[HSE06 on r2SCAN geometries] amorphous InGaZnO4 generated with a cooling rate of 3 K/ps, O vacancy with one H 4.1 Å away (charge 0; as H on metal; the missing O was bonded to 1 In, 1 Ga and 1 Zn; the metals nearest to the vacant site are In at 2.2 Å, Zn at 2.3 Å, In at 2.5 Å, Zn at 2.5 Å and Zn at 3.2 Å) (remark: not checked against measurements; a learned potential made the glass; the structure isn't a minimum in HSE06; it may ionize in a larger cell; this form is never the stable one in HSE06): standard deviation σ of the entire In, Ga and H hyperfine pattern in ESR = 265.5 mT, root-mean-square width of the entire electron spin resonance spectrum arising from indium, gallium and hydrogen hyperfine interactions (neglecting the nucleus that broadens it most) = 71.1 mT, unpaired-spin participation ratio relative to the cell size (about 170 atoms) = 0.060
[LAK on r2SCAN geometries] amorphous In-Ga-Zn-O (In:Ga:Zn = 2:3:1), O vacancy with one H 3.4 Å away (charge 0; as H on metal; the missing O was bonded to 2 In and 2 Ga; the metals nearest to the vacant site are In at 2.2 Å, In at 2.3 Å, Zn at 2.4 Å, In at 2.7 Å and Ga at 3.2 Å) (remark: not checked against measurements; a learned potential made the glass; this form is never the stable one in HSE06): standard deviation σ of the entire In, Ga and H hyperfine pattern in ESR = 297.8 mT, root-mean-square width of the entire electron spin resonance spectrum arising from indium, gallium and hydrogen hyperfine interactions (neglecting the nucleus that broadens it most) = 139.2 mT, unpaired-spin participation ratio relative to the cell size (about 170 atoms) = 0.061
[LAK on r2SCAN geometries] amorphous In-Ga oxide (In:Ga = 1:1), O vacancy with one H 3.4 Å away (charge 0; as H on metal; the missing O was bonded to 3 In and 1 Ga; the metals nearest to the vacant site are In at 1.6 Å, Ga at 2.2 Å, In at 2.3 Å, In at 3.3 Å and Ga at 3.6 Å) (remark: not checked against measurements; a learned potential made the glass; this form is never the stable one in HSE06): standard deviation σ of the entire In, Ga and H hyperfine pattern in ESR = 354.0 mT, root-mean-square width of the entire electron spin resonance spectrum arising from indium, gallium and hydrogen hyperfine interactions (neglecting the nucleus that broadens it most) = 67.7 mT, unpaired-spin participation ratio relative to the cell size (about 180 atoms) = 0.039
[r2SCAN] non-crystalline In-Zn oxide of metal composition In:Zn = 5:1, interstitial H (charge 0; as H on metal; nearest metals Zn at 1.8 Å, In at 2.2 Å, In at 2.8 Å, In at 3.0 Å and Zn at 3.1 Å) (remark: not checked against measurements; a learned potential made the glass; the structure isn't a minimum in HSE06; this form is never the stable one in HSE06): standard deviation σ of the entire In, Ga and H hyperfine pattern in ESR = 27.5 mT, root-mean-square width of the entire electron spin resonance spectrum arising from indium, gallium and hydrogen hyperfine interactions (neglecting the nucleus that broadens it most) = 14.4 mT, unpaired-spin participation ratio relative to the cell size (about 170 atoms) = 0.032
[r2SCAN] amorphous In-Ga-Zn-O (In:Ga:Zn = 1:2:1), O vacancy holding one H (charge 0; as H on metal; the missing O was bonded to 1 In, 1 Ga and 1 Zn; nearest metals Zn at 1.7 Å, Ga at 2.0 Å, In at 2.6 Å, Ga at 3.1 Å and Ga at 3.3 Å) (remark: not checked against measurements; a learned potential made the glass; it may ionize in a larger cell; this form is never the stable one in HSE06): standard deviation σ of the entire In, Ga and H hyperfine pattern in ESR = 174.0 mT, root-mean-square width of the entire electron spin resonance spectrum arising from indium, gallium and hydrogen hyperfine interactions (neglecting the nucleus that broadens it most) = 121.4 mT, unpaired-spin participation ratio relative to the cell size (about 170 atoms) = 0.034
[r2SCAN] amorphous In-Ga-Zn oxide (In:Ga:Zn = 1:1:2), O vacancy holding one H (charge 0; as H on metal; the missing O was bonded to 2 Ga and 1 Zn; nearest metals Ga at 1.5 Å, Zn at 2.0 Å, In at 3.0 Å, Zn at 3.2 Å and Zn at 3.3 Å) (remark: not checked against measurements; a learned potential made the glass; this form is never the stable one in HSE06): standard deviation σ of the entire In, Ga and H hyperfine pattern in ESR = 132.3 mT, root-mean-square width of the entire electron spin resonance spectrum arising from indium, gallium and hydrogen hyperfine interactions (neglecting the nucleus that broadens it most) = 12.1 mT, unpaired-spin participation ratio relative to the cell size (about 160 atoms) = 0.028
[r2SCAN] amorphous In-Ga-Zn oxide (In:Ga:Zn = 1:4:1), O vacancy holding one H (charge 0; as H on metal; the missing O was bonded to 1 In and 2 Ga; nearest metals Ga at 1.7 Å, Ga at 2.1 Å, In at 3.0 Å, Ga at 3.2 Å and Ga at 3.3 Å) (remark: not checked against measurements; a learned potential made the glass; it may ionize in a larger cell; this form is never the stable one in HSE06): standard deviation σ of the entire In, Ga and H hyperfine pattern in ESR = 745.5 mT, root-mean-square width of the entire electron spin resonance spectrum arising from indium, gallium and hydrogen hyperfine interactions (neglecting the nucleus that broadens it most) = 21.1 mT, unpaired-spin participation ratio relative to the cell size (about 170 atoms) = 0.027
[LAK on r2SCAN geometries] non-crystalline Ga-Zn oxide of metal composition Ga:Zn = 2:1, O vacancy (charge +1; the missing O was bonded to 2 Ga and 1 Zn; nearest metals Ga at 1.7 Å, Ga at 1.8 Å, Zn at 2.1 Å, Zn at 3.1 Å and Ga at 3.3 Å) (remark: not checked against measurements; a learned potential made the glass; this form is never the stable one in HSE06): standard deviation σ of the entire In, Ga and H hyperfine pattern in ESR = 70.0 mT, root-mean-square width of the entire electron spin resonance spectrum arising from indium, gallium and hydrogen hyperfine interactions (neglecting the nucleus that broadens it most) = 18.7 mT, unpaired-spin participation ratio relative to the cell size (about 170 atoms) = 0.043
[LAK on r2SCAN geometries] non-crystalline Ga-Zn oxide of metal composition Ga:Zn = 1:5, O vacancy (charge +1; the missing O was bonded to 1 Ga and 3 Zn; nearest metals Ga at 1.7 Å, Zn at 2.0 Å, Zn at 2.6 Å, Zn at 2.8 Å and Ga at 3.2 Å) (remark: not checked against measurements; a learned potential made the glass; this form is never the stable one in HSE06): standard deviation σ of the entire In, Ga and H hyperfine pattern in ESR = 82.2 mT, root-mean-square width of the entire electron spin resonance spectrum arising from indium, gallium and hydrogen hyperfine interactions (neglecting the nucleus that broadens it most) = 1.5 mT, unpaired-spin participation ratio relative to the cell size (about 150 atoms) = 0.043
[LAK on r2SCAN geometries] amorphous In-Ga-Zn-O (In:Ga:Zn = 2:1:2), O vacancy holding one H (charge 0; as H on metal; the missing O was bonded to 2 In and 1 Zn; nearest metals Zn at 1.8 Å, In at 2.2 Å, In at 2.3 Å, Zn at 2.9 Å and Ga at 3.5 Å) (remark: not checked against measurements; a learned potential made the glass; it may ionize in a larger cell; this form is never the stable one in HSE06): standard deviation σ of the entire In, Ga and H hyperfine pattern in ESR = 242.6 mT, root-mean-square width of the entire electron spin resonance spectrum arising from indium, gallium and hydrogen hyperfine interactions (neglecting the nucleus that broadens it most) = 77.0 mT, unpaired-spin participation ratio relative to the cell size (about 160 atoms) = 0.050
[LAK on r2SCAN geometries] amorphous In-Ga-Zn-O (In:Ga:Zn = 3:1:2), O vacancy with one H 2.2 Å away (charge 0; as H on metal; the missing O was bonded to 2 In and 1 Ga; the metals nearest to the vacant site are Ga at 1.7 Å, In at 2.0 Å, In at 2.4 Å, Ga at 3.4 Å and Zn at 3.5 Å) (remark: not checked against measurements; a learned potential made the glass; this form is never the stable one in HSE06): standard deviation σ of the entire In, Ga and H hyperfine pattern in ESR = 100.8 mT, root-mean-square width of the entire electron spin resonance spectrum arising from indium, gallium and hydrogen hyperfine interactions (neglecting the nucleus that broadens it most) = 33.3 mT, unpaired-spin participation ratio relative to the cell size (about 170 atoms) = 0.038
[r2SCAN] non-crystalline Ga-Zn oxide of metal composition Ga:Zn = 1:1, O vacancy holding one H (charge 0; as H on metal; the missing O was bonded to 1 Ga and 3 Zn; nearest metals Zn at 1.9 Å, Zn at 2.1 Å, Ga at 2.1 Å, Zn at 3.0 Å and Ga at 3.3 Å) (remark: not checked against measurements; a learned potential made the glass; the structure isn't a minimum in HSE06; it may ionize in a larger cell; this form is never the stable one in HSE06): standard deviation σ of the entire In, Ga and H hyperfine pattern in ESR = 10.2 mT, root-mean-square width of the entire electron spin resonance spectrum arising from indium, gallium and hydrogen hyperfine interactions (neglecting the nucleus that broadens it most) = 7.8 mT, unpaired-spin participation ratio relative to the cell size (about 160 atoms) = 0.062